Computed values

r²SCAN gives the Pt-C complex (substitutional Pt and off-center substitutional C on two Ni sites) in NiSi (Pnma) (MnP-type structure, 96-site supercell, pair separation 3.47 Å, ideal site separation 3.34 Å, 1 shared host neighbour(s), C coordinated by 4 Si and 1 Ni) a relaxation volume difference ΔΩ_rel (pair minus sum of isolated defects) of 0.0 Å³, a largest shift in position of any host atom of 0.62 Å, a Pt Bader charge of -1.65 e, a minimum Pt-Si distance of 2.37 Å, an off-center displacement of Pt of 0.03 Å and a C Bader charge of -2.55 e.
r²SCAN predicts that the Mo-C pair (Mo on Ru's site and interstitial C) in Ru (P63/mmc) (96-site supercell, 4.53 Å apart, sharing 1 host neighbour, C beside 6 Ru) has a relaxation volume difference ΔΩ_rel (pair minus sum of isolated defects) of 0.0 Å³, a largest shift in position of any host atom of 0.12 Å, a Mo Bader charge of 0.82 e, a minimum Mo-Ru distance of 2.60 Å, an off-center displacement of Mo of 0.04 Å and a C Bader charge of -0.83 e.
r²SCAN gives the H-O interstitial pair in Mo (Im3̄m) (supercell: 108 sites, separation: 2.54 Å, shared host neighbors: none, Mo neighbors: 4 for H, 4 for O) a relaxation volume difference ΔΩ_rel (pair minus sum of isolated defects) of 0.6 Å³, a largest shift in position of any host atom of 0.34 Å, a H Bader charge of -0.53 e, a minimum H-Mo distance of 1.85 Å, an O Bader charge of -1.25 e and a minimum O-Mo distance of 1.94 Å.
r²SCAN gives the substitutional Cu-Cu pair on Ru sites in RuAl (Pm3̄m) (CsCl structure, supercell of 108 lattice sites, interatomic distance 5.19 Å, site-to-site distance 5.17 Å, 1 shared host neighbour(s)) a relaxation volume difference ΔΩ_rel (pair minus sum of isolated defects) of -0.2 Å³, a largest shift in position of any host atom of 0.06 Å, a Cu Bader charge of -0.75 e, a minimum Cu-Al distance of 2.60 Å and an off-center displacement of Cu of 0.01 Å.